| compound | symmetry | case | theory | remark | migration barrier [eV] |
|---|---|---|---|---|---|
| W | Im-3m, #229 | Mo solute–vacancy exchange jump into a neighboring W site, jump vector (0.5, 0.5, 0.5) in fractional coordinates, jump length 2.74 Å | r²SCAN | not checked against measurements | 1.78 |
| Rh | Fm-3m, #225 | Mn solute–vacancy exchange jump into a neighboring Rh site, jump vector (0, 0.5, 0.5) in fractional coordinates, jump length 2.69 Å | r²SCAN | not checked against measurements | 0.95 |
| Al5Mo | R-3c, #167 | single Al self-diffusion hop by the vacancy mechanism, Al(18e) → equivalent Al(18e), d = 2.79 Å, jump vector (-0.66, -0.34, 0) in units of a, b, c | r²SCAN | not checked against measurements | 0.51 |
| Ag | Fm-3m, #225 | Zn solute–vacancy exchange jump into a neighboring Ag site, jump vector (0, 0.5, 0.5) in fractional coordinates, jump length 2.9 Å | GGA-PBEsol | not checked against measurements | 0.45 |